First-principles data

DFT-PBE run on FeCoB (Cm) finished: theoretical bandgap = 0.00 eV
DFT-PBEsol run on GeSi2O6 (C222), biaxially strained by +2% in the (100) plane finished: avg. in-plane stress (+ = tension) = 3.337 GPa
MACE-MPA-0 (machine-learned potential) run on Au2In (I4/mmm) finished: compression modulus = 92 GPa
PBE+D3(BJ) run on Ta2NbSe2Te4 (Cm), +1.5% [001] uniaxial strain, lateral dimensions fixed finished: DOS within ~0.2 eV of E_F = 0.337 states/eV per atom, strain energy = 1.146 meV per atom, σ (uniaxial, tension positive) = 1.288 GPa
PET-OMat-S (machine-learned potential) run on K2VNbO6 (P4/mmm) (remark: without LO-TO splitting) finished: highest Γ-point phonon frequency = 731 cm-1
MACE-MPA-0 (machine-learned potential) run on SiSbBr (P3m1) (remark: doubtful: it includes the strain energy of another functional's geometry) finished: ΔH_f = 0.05 eV/atom
GFN1-xTB (tight binding) run on Mo4SeS7 (Cm) (remark: doubtful: it relaxed to a cell whose proportions differ from the given one's by over 8%) finished: softest optical mode frequency at q = 0 (negative if unstable) = 20.43 cm-1
MACE-MPA-0 (machine-learned potential) run on Sn2Si3Ge5 (I-4m2) finished: c44 = 32.88 GPa, Poisson's ratio (Voigt–Reuss–Hill average) = 0.307, empirically predicted hardness H_V = 4.239 GPa, longitudinal wave velocity of the polycrystalline aggregate = 4.650 km/s, transverse elastic wave velocity in the polycrystal = 2.452 km/s, Debye temperature derived from elastic moduli = 281.6 K
DFT-PBEsol run on Sn2CdTe3 (P-3m1) finished: theoretical bandgap = 0.00 eV
r2SCAN+SOC run on Zintl phase NaTl finished: softest optical mode frequency at q = 0 (negative if unstable) = 72.37 cm-1
DFT (r2SCAN) run on Ba2LaTaO6 (R-3), under 8 GPa pressure finished: theoretical lowest direct bandgap = 4.427 eV
PBE+D3(BJ) run on Mo2SeTe3 (P3m1), under uniaxial strain of +2% in the [11-20] direction finished: mean transverse normal strain = -0.387 %
DFT-PBE run on Al7P3As4 (C2) finished: ΔH_f = -0.55 eV/atom
DFT (LDA) run on Sr2PbNbO6 (P4/mmm) finished: ΔH_f = -2.67 eV/atom
DFT-PBE run on InGaAl2P4 (P-4m2) (remark: without LO-TO splitting) finished: highest Γ-point phonon frequency = 443 cm-1
GFN1-xTB (tight binding) run on Ga2AsP (Cm) finished: volume = 23.2 Å³/atom
HSE06@PBE run on Ge2TeSe, nanosheet, uniaxial ε = -1% along the shortest lattice translation finished: VBM depth below vacuum = 4.39 eV
DFT (LDA) run on W4Se7Te (Cm), +1.6% [010] uniaxial strain, lateral dimensions fixed finished: theoretical lowest direct bandgap = 1.113 eV
DFT-PBE run on Ca2N (R-3m) finished: basal-plane resistivity scaling figure of merit (ρ_0λ) = 22.45 10⁻¹⁶ Ω m², ρλ along the c-axis = 262.4 10⁻¹⁶ Ω m²
DFT (r2SCAN) run on PbCdTe2 (I4/mcm), under 1.5 GPa pressure finished: theoretical lowest direct bandgap = 0.627 eV
PET-OMAD-S+D3(BJ) (machine-learned potential) run on GeSnI4, nanosheet, +1.5% equibiaxial in-plane strain finished: strain energy = 1.822 meV per atom, average in-plane stress σ_2D (+ tensile, − compressive) = 0.362 N/m
RPBE run on W2MoO9 (Cmmm), under uniaxial strain of -2.25% in the [010] direction finished: theoretical lowest direct bandgap = 1.032 eV
rev-vdW-DF2 run on Zn3GeO4 (R3m) finished: ΔH_f = -1.40 eV/atom
PBE0@PBE run on In2AlGaAs4 (Pm), under uniaxial strain of +1.5% in the [100] direction finished: theoretical lowest direct bandgap = 1.601 eV